NaLiTa2O6 (R3) by DFT (LDA) -> V/N 11.5 A^3/atom
LiOsO3 (R-3c) by MACE-MPA-0 (machine-learned potential) -> V/N 10.0 A^3/atom
ordered In0.25Ga0.75S (Pm) by DFT-PBEsol -> V/N 20.7 A^3/atom
AgInCl4 (C2/m) by PET-OMat-S+D3(BJ) (machine-learned potential) -> V/N 25.1 A^3/atom
Y4In3Cu (Im-3m) by DFT-PBEsol -> V/N 24.5 A^3/atom
YSc2N3 (C2/m) by DFT (r2SCAN) -> V/N 12.5 A^3/atom
HfZrVSe6 (P3m1) by PBE+D3(BJ) -> V/N 22.2 A^3/atom
WCuAl4 (Cmme) by EAM (force field) (remark: doubtful: it relaxed to a cell whose proportions differ from the given one's by over 8%) -> V/N 17.9 A^3/atom